Calculated properties

## interstitially incorporated H close to where an amorphous Al₂O₃ film meets a single layer of MoS₂, 0.4 Å inside 1L MoS₂ from interface #2, 1 O neighbours at charge +1, 1 Al neighbours at charge -1
r2SCAN+rVV10 results
remark: one site in one model; one charge is only metastable; its depth differs with its charge; the same calculation in HSE06 missed its lab check
(+1/0) charge transition level above the VBM of monolayer MoS₂: 3.10 eV

## the reaction Mo(C6H6)2* → Mo(C6H6)* + C6H6* on Si-terminated tetragonal MoSi2(112) precovered with 4.8 CH3 per nm², 1.65 nm² cell
harmonic transition-state theory on optB88-vdW//rev-vdW-DF2 results
remark: the same calculation in rev-vdW-DF2 missed its lab check on clean surfaces' barriers; the barrier may be too high, as the path starts above the reactants' lowest state; the layer rearranges into a higher form than its reference, and a lower one may exist; the path may rise further; only an estimate, as no saddle converged; may be too fast, as any rise to the separated fragments isn't counted
log10(k_f/s⁻¹) at 200 °C: 3.1
log10(k_f/s⁻¹) at 300 °C: 4.6
log10(k_f/s⁻¹) at 400 °C: 5.6
common logarithm of the reaction probability per surface collision from the gas phase at 300 °C, layer blocking not included: -6.2

## tungstenite (WS₂) [P6₃/mmc], tantalum–nitrogen defect pair (Ta_W–N_S), 2H polytype, at the measured lattice, charge 0, atom: Ta with 1 N at 2.03 Å and 5 S at 2.45 to 2.48 Å, part of the defect
HSE06 ΔSCF on r2SCAN geometries results
remark: such values missed their lab check, which had only other elements; the frozen core may make Ta's shifts 10 to 20% too large
Ta 4f BE shift referenced to the tantalum-on-tungsten defect with charge -1: 0.50 eV

## MgAl2O4 spinel [Fd-3m], Se on O's site
HSE results
nearest-neighbour distance d_NN of Se (neighbour: Al), charge 0: 2.30 Å
off-center displacement of Se (charge state 0): 0.45 Å